Simulation summary

formula & symmetry & system & method & true tensile stress (at 16.5% tensile strain) [GPa] & true tensile stress (at 18% tensile strain) [GPa] & true tensile stress (at 18.8% tensile strain) [GPa] & true tensile stress (at 19.5% tensile strain) [GPa] & true tensile stress (at 21% tensile strain) [GPa] \\
\hline
GaSb & No. 216 & uniaxial strain ⊥ (111), zero transverse strain & DFT (PBEsol) & 9.55 & 9.51 & 9.27 & 9.06 & 8.48 \\